Calculated properties

- AlGa3In2As6 (space group Cm): r2SCAN+D4 (remark: doubtful: it includes the strain energy of another functional's geometry) E_f -0.42 eV atom⁻¹